Simulation summary

| compound | system | theory | remark | thermochemical threshold E$_{th}$(0 K) [eV] |
|---|---|---|---|---|
| Cl-atom loss on electron ionization of gaseous NbOCl$_2$ (products: NbOCl⁺ + Cl + 2 e⁻) | - | ωB97M-V//ωB97X-D3(BJ) | not checked against measurements | 12.71 |
| the gas-phase dissociative electron attachment e⁻ + C2F3I → CF2CI⁻ + F | parent molecule: trifluoroiodoethylene | r2SCAN-D4//ωB97X-D3(BJ) | not checked against measurements | 2.35 |
| the gas-phase dissociative electron attachment e⁻ + Fe(C4H6)(CO) → Fe(C4H6)⁻ + CO | ligand: butadiene | PBE0-D3(BJ)//ωB97X-D3(BJ) | not checked against measurements; a ground state's spin is unsure | 1.17 |
| gas-phase dissociative electron attachment e⁻ + AlMe(OSiMe3) → Al(OSiMe3) + CH3⁻ | - | r2SCAN-D4//ωB97X-D3(BJ) | not checked against measurements | 1.63 |
| gas-phase dissociative electron attachment e⁻ + MoO2(OiPr) → MoO2 + OiPr⁻ | - | B2GP-PLYP-D3(BJ)//ωB97X-D3(BJ) | not checked against measurements | 2.93 |
| gas-phase electron-impact dissociative ionization WH$_2$Cl$_3$ + e⁻ → Cl⁺ + WH$_2$Cl$_2$ + 2e⁻ | - | B2GP-PLYP-D3(BJ)//ωB97X-D3(BJ) | not checked against measurements; a structure keeps a stray imaginary mode | 16.53 |
| dissociative electron attachment to gas-phase TeH(SH) forming SH⁻ and TeH | - | CCSD(T)//ωB97X-D3(BJ) | not checked against measurements | -0.18 |
| gas-phase electron-impact dissociative ionization PH$_2$Cl + e⁻ → Cl⁺ + PH$_2$ + 2e⁻ | - | r2SCAN-D4//ωB97X-D3(BJ) | not checked against measurements | 16.28 |